First-principles data

We ran r2SCAN shifted to the HSE06 gap on RbBe2(BO3)F2 [R-3c] and found that its refractive index n (λ → ∞) is 1.47, its electronic contribution to the dielectric constant is 2.15, its n(589 nm) is 1.47, its Δn (long-wavelength limit) is 0.041, its optical birefringence at 589 nm is 0.043 and its Abbe number V_d is 100. Measurements on RbBe2(BO3)F2 (R32) find a size of the birefringence of 0.073 (at 694.3 nm).
We ran r2SCAN+rVV10 shifted to the HSE06 gap on Rb3AgNp2S6 [C2/m] and found that its refractive index n (λ → ∞) is 2.29, its electronic contribution to the dielectric constant is 5.23, its n(589 nm) is 2.75, its Δn (long-wavelength limit) is 0.228, its optical birefringence at 589 nm is 0.995 and its direct-transition absorption onset at α = 1 × 10⁴ cm⁻¹ is 2.11 eV.
We ran r2SCAN+rVV10 shifted to the HSE06 gap on RbCoZrSe3 [P21/m] and found that its refractive index n (λ → ∞) is 2.85, its electronic contribution to the dielectric constant is 8.10, its n(589 nm) is 3.14, its Δn (long-wavelength limit) is 0.689, its optical birefringence at 589 nm is 0.933 and its direct-transition absorption onset at α = 1 × 10⁴ cm⁻¹ is 1.14 eV.
When K3PuBr7 [Cm] is calculated with r2SCAN+rVV10 shifted to the HSE06 gap, the refractive index n (λ → ∞) is 1.94, the electronic contribution to the dielectric constant is 3.75, the Δn (long-wavelength limit) is 0.176, the optical birefringence at 589 nm is 1.297, the direct-transition absorption onset at α = 1 × 10⁴ cm⁻¹ is 1.21 eV and the calculated E_onset − E_g is 0.10 eV.
When Sr5Si2As6 [Pbam] is calculated with r2SCAN+rVV10 shifted to the HSE06 gap, the refractive index n (λ → ∞) is 3.10, the electronic contribution to the dielectric constant is 9.59, the n(589 nm) is 3.34, the Δn (long-wavelength limit) is 0.061, the optical birefringence at 589 nm is 0.027 and the direct-transition absorption onset at α = 1 × 10⁴ cm⁻¹ is 1.01 eV.
When Te2O3F2 [P-1] is calculated with r2SCAN+rVV10 shifted to the HSE06 gap, the refractive index n (λ → ∞) is 2.03, the electronic contribution to the dielectric constant is 4.10, the n(589 nm) is 2.08, the Δn (long-wavelength limit) is 0.100, the optical birefringence at 589 nm is 0.120 and the Abbe number V_d is 26.
When CaMg5Bi4 [P-3m1] is calculated with r2SCAN+rVV10 shifted to the HSE06 gap, the refractive index n (λ → ∞) is 3.62, the electronic contribution to the dielectric constant is 13.1, the n(589 nm) is 4.49, the Δn (long-wavelength limit) is 0.179, the optical birefringence at 589 nm is 0.130 and the direct-transition absorption onset at α = 1 × 10⁴ cm⁻¹ is 0.96 eV.
When hilgardite-type Pb2B5O9I is calculated with r2SCAN shifted to the HSE06 gap with spin–orbit coupling, the refractive index n (λ → ∞) is 2.08, the electronic contribution to the dielectric constant is 4.33, the n(589 nm) is 2.19, the Δn (long-wavelength limit) is 0.213, the optical birefringence at 589 nm is 0.306 and the Abbe number V_d is 12.
When KLa5V2O13 [C2/m] is calculated with r2SCAN shifted to the HSE06 gap, the refractive index n (λ → ∞) is 1.97, the electronic contribution to the dielectric constant is 3.89, the n(589 nm) is 2.01, the Δn (long-wavelength limit) is 0.027, the optical birefringence at 589 nm is 0.029 and the Abbe number V_d is 33.
When Na6OTe2 [P-3m1] is calculated with r2SCAN shifted to the HSE06 gap, the refractive index n (λ → ∞) is 2.10, the electronic contribution to the dielectric constant is 4.43, the n(589 nm) is 2.28, the Δn (long-wavelength limit) is 0.038, the optical birefringence at 589 nm is 0.020 and the direct-transition absorption onset at α = 1 × 10⁴ cm⁻¹ is 2.44 eV.
We ran r2SCAN shifted to the HSE06 gap on Ba3MgNb2O9 [P-3m1] and found that its refractive index n (λ → ∞) is 2.10, its electronic contribution to the dielectric constant is 4.40, its n(589 nm) is 2.15, its Δn (long-wavelength limit) is 0.022, its optical birefringence at 589 nm is 0.025 and its Abbe number V_d is 29.
When CsLiNpSe3 [Cmcm] is calculated with r2SCAN+rVV10 shifted to the HSE06 gap, the refractive index n (λ → ∞) is 2.31, the electronic contribution to the dielectric constant is 5.35, the n(589 nm) is 2.61, the Δn (long-wavelength limit) is 0.255, the optical birefringence at 589 nm is 0.496 and the direct-transition absorption onset at α = 1 × 10⁴ cm⁻¹ is 2.15 eV.